[r²SCAN+rVV10] a-SiO2 (4.1 OH/nm²), band of the antisymmetric deformation of CH3 bonded to O (4 modes per cell) at the reacting site after the step O-H* + O-Hf(OMe)3* → (O)2Hf(OMe)2* + MeOH (earlier: Hf(OMe)4 monomer binds at O-H and loses OMe as MeOH), 1.5 nm² cell (remark: not checked against measurements; one small patch, and a learned potential made the glass; the product may have lower forms): infrared band strength per cell for out-of-plane polarisation = 9.9 km/mol